RaIn2Br6 [R3]
functional: PET-MAD-S 1.6+D3(BJ) (machine-learned potential)
volume per atom: 38.3 Å³ per atom

BaInGeH [P3m1]
functional: vdW-DF3-opt2
remark: without LO-TO splitting
highest Γ-point phonon frequency: 954 cm-1